Simulation summary

compound & symmetry & theory & result \\
\hline
LiNa$_{4}$O$_{12}$Pu$_{3}$ & #229 & r2SCAN meta-GGA & magnetization 0.12 T \\
Ba2Cu2Al & R-3m & r²SCAN+rVV10 & magnetization 0.026 T; spin polarisation P(E$_{F}$) -4 % \\
Co$_{30}$Lu$_{6}$P$_{19}$ & #174 & r2SCAN meta-GGA & magnetization 0.16 T; spin polarisation P(E$_{F}$) 25 % \\
Fe$_{6}$MnSi & #65 & r2SCAN meta-GGA & magnetization 1.24 T; spin polarisation P(E$_{F}$) -40 % \\
C$_{18}$H$_{24}$CuN$_{12}$O$_{10}$V$_{2}$ & #2 & r²SCAN+rVV10 & magnetization 0.018 T \\
Li2AgMnCl6 & P1 & r²SCAN+U & magnetization 0.22 T; spin polarisation P(E$_{F}$) 100 % \\
IrHfSr₂O₆ & No. 225 & r2SCAN meta-GGA & magnetization 0.089 T; spin polarisation P(E$_{F}$) -98 % \\
CuMg$_{31}$O$_{32}$ & #123 & r²SCAN+U & magnetization 0.020 T \\
AlB$_{2}$CrFe & #38 & r2SCAN meta-GGA & magnetization 0.25 T; spin polarisation P(E$_{F}$) 36 % \\
Cr$_{3}$O$_{13}$P$_{3}$Sr & #11 & r²SCAN+U & magnetization 0.15 T \\
Cl$_{6}$GaPaRb & #163 & r²SCAN+rVV10 & magnetization 0.040 T \\
Fe$_{8}$HfNb$_{3}$ & #156 & r2SCAN meta-GGA & magnetization 1.17 T; spin polarisation P(E$_{F}$) 39 % \\
B$_{2}$Co$_{5}$Sc$_{2}$W & #127 & r2SCAN meta-GGA & magnetization 0.31 T; spin polarisation P(E$_{F}$) 77 % \\
AgF$_{9}$Rb$_{3}$Zn$_{2}$ & #164 & r2SCAN meta-GGA & magnetization 0.053 T; spin polarisation P(E$_{F}$) -100 % \\
InIr$_{2}$La$_{5}$ & #140 & r2SCAN meta-GGA & magnetization 0.044 T; spin polarisation P(E$_{F}$) -5 % \\
BaBi$_{7}$O$_{24}$Ti$_{6}$ & #1 & r2SCAN meta-GGA & magnetization 0.023 T \\
AmCrOS$_{2}$ & #12 & r2SCAN meta-GGA & magnetization 1.27 T \\
FeO$_{6}$Rh$_{2}$ & #162 & r²SCAN+U & magnetization 0.25 T; spin polarisation P(E$_{F}$) 100 % \\
PdSc$_{2}$Sn$_{2}$ & #12 & r2SCAN meta-GGA & magnetization 0.029 T; spin polarisation P(E$_{F}$) 18 % \\
InSe$_{2}$V & #8 & r²SCAN+rVV10 & magnetization 0.25 T \\
CsI$_{6}$NpV & #149 & r²SCAN+U+rVV10 & magnetization 0.027 T \\
Cl$_{5}$NaNp & #15 & r²SCAN+U & magnetization 0.16 T \\
Cr$_{3}$Li$_{4}$O$_{16}$Sn$_{2}$Ti$_{3}$ & #8 & r²SCAN+U & magnetization 0.080 T \\
CrNi$_{15}$Sn$_{4}$ & #123 & r2SCAN meta-GGA & magnetization 0.076 T; spin polarisation P(E$_{F}$) 51 % \\
BiCo$_{6}$Y$_{12}$ & #204 & r2SCAN meta-GGA & magnetization 0.027 T; spin polarisation P(E$_{F}$) 61 % \\
Ce$_{6}$CrS$_{14}$Si$_{2}$ & #1 & r2SCAN meta-GGA & magnetization 0.22 T \\
MgSc$_{4}$ & #139 & r2SCAN meta-GGA & magnetization 0.26 T; spin polarisation P(E$_{F}$) 1 % \\
Sr4La2MgRu2O12 & P4/nmm & r2SCAN meta-GGA & magnetization 0.16 T; spin polarisation P(E$_{F}$) -99 % \\
InLa$_{4}$Pt$_{2}$ & #55 & r2SCAN meta-GGA & magnetization 0.049 T; spin polarisation P(E$_{F}$) 5 % \\
La2Fe2In & P4/mbm & r2SCAN meta-GGA & magnetization 0.38 T; spin polarisation P(E$_{F}$) -2 % \\
Li2Ac3OsO9 & P-3m1 & r2SCAN meta-GGA & magnetization 0.062 T; spin polarisation P(E$_{F}$) 100 % \\
PuRb$_{3}$S$_{8}$Y$_{3}$ & #166 & r²SCAN+rVV10 & magnetization 0.11 T \\